{"compound": "dissociation HCOOH* → CHOH* + O* on the Mo(110) surface precovered with 1.1 toluene molecules per nm²", "system": "surface cell area 1.75 nm²", "method": "harmonic transition-state theory on RPBE//rev-vdW-DF2", "remark": "any barrier to entering the layer is left out", "log10 of the unblocked reaction probability per gas-surface encounter at 300 °C (no blocking by the layer)": -3.9}
{"compound": "Rh(CH₂CHCH₂)(CO)₂* → Rh(CH₂CHCH₂)(CO)* + CO* on Rh(211) with 7.5 CO/nm² preadsorbed", "system": "surface cell area 1.07 nm²", "method": "harmonic transition-state theory on rev-vdW-DF2", "remark": "this method missed its lab check on clean surfaces' barriers; may be too fast, as any rise to the separated fragments isn't counted", "log10 of the unblocked reaction probability per gas-surface encounter at 300 °C (no blocking by the layer)": 0.0}
{"compound": "the reaction Ir(MeCp)(chd)* → Ir(cyclo[CH2CHCHCHCHCH])(MeCp)* + H* on Ir(211) precovered with 7.7 NH per nm²", "system": "1.82 nm² cell, chd: 1,3-cyclohexadiene", "method": "harmonic transition-state theory on r2SCAN+rVV10//rev-vdW-DF2", "remark": "the same calculation in rev-vdW-DF2 missed its lab check on clean surfaces' barriers; the barrier may be far too high, as the path may not begin at the reactant's lowest pose; the barrier may be too low, as DFT didn't follow the whole path; DFT didn't follow the whole path; may be too fast, as any rise to the separated fragments isn't counted", "log10 of the unblocked reaction probability per gas-surface encounter at 300 °C (no blocking by the layer)": -0.5}
{"compound": "reaction Mo((CH3)3CN)2(N(CH3)2)2* → Mo((CH3)3CN)(N(CH3)2)2* + (CH3)3CN* on Si-terminated tetragonal MoSi2(112) precovered with 19.4 Mo per nm²", "system": "surface cell area 1.65 nm²", "method": "harmonic transition-state theory on r2SCAN+rVV10//rev-vdW-DF2", "remark": "the same calculation in rev-vdW-DF2 missed its lab check on clean surfaces' barriers; only an estimate, as no saddle converged; may be too fast, as any rise to the separated fragments isn't counted", "log10 of the probability of reaction per surface impingement from the gas at 300 °C": 0.0}
{"compound": "dissociation of adsorbed RuCl₄ into adsorbed RuCl₃ and Cl on B-precovered Ru(0001) (23.6 B atoms per nm²)", "system": "surface cell area 1.02 nm²", "method": "harmonic transition-state theory on RPBE//rev-vdW-DF2", "remark": "the layer has a lower arrangement that the search missed; the barrier may be far too high, as the path may not begin at the reactant's lowest pose; the layer rearranges into a higher form than its reference, and a lower one may exist; the search may have missed a lower arrangement of the layer; may be too fast, as any rise to the separated fragments isn't counted", "log10 of the probability of reaction per surface impingement from the gas at 300 °C": 0.0}